Simulation summary

| Crystal | Functional | Remark | Activation energy relative to the separately adsorbed reactants [eV] |
|---|---|---|---|
| elementary step CH$_3$C(C)C(C)CH$_3$* + O* → CH$_3$C(C)C(C)CH$_2$* + OH* on Ru(10$\bar{1}$1) | RPBE//rev-vdW-DF2 | - | 1.23 |
| reaction MoHCp(CO)3* + H* → MoH(CO)3* + CpH* on Mo(110) | r²SCAN+rVV10//rev-vdW-DF2 | the same calculation in rev-vdW-DF2 missed its lab check; only an estimate, as no saddle converged; further bonds break past the saddle | 3.47 |